DFT results

Crystal  Space group  Case  Theory  Remark  Result
orthorhombic Ga$_{2}$AlIn$_{4}$P$_{7}$  #44  -  DFT (PBEsol)  -  Vickers hardness (empirical estimate) 5.837 GPa; longitudinal speed of sound in a polycrystal 5.373 km/s; transverse speed of sound in a polycrystal 2.985 km/s; elastic Debye temperature 347.9 K
tetragonal Fe$_{6}$AlGe  #123  -  PET-OMat-S (machine-learned potential)  -  bulk modulus 138 GPa
TaNbAu8  Cmmm  -  HISS  -  volume 17.4 Å³/atom
rhombohedral Ca$_{2}$AsPS$_{6}$  #146  -  r2SCAN+D3(BJ)  -  calculated smallest direct gap 2.740 eV
tetragonal CaHfIr  #129  -  r2SCAN meta-GGA  -  formation energy -0.67 eV/atom
tetragonal MgYZn$_{2}$Al  #119  -  PET-OMat-S (machine-learned potential)  without LO-TO splitting  highest zone-center phonon frequency 293 cm-1
orthorhombic InAlB$_{2}$Sb$_{3}$P  #25  -  BLYP  -  density of states within about 0.4 eV of the Fermi level 0.217 states/eV per atom
rhombohedral cesium hexafluoroaurate(V) (CsAuF$_{6}$)  #166  +0.5% biaxial strain in the (0001) plane  PET-MAD-S 1.6 (machine-learned potential)  -  lowest optical phonon at the zone centre (negative if imaginary) -53.58 cm⁻¹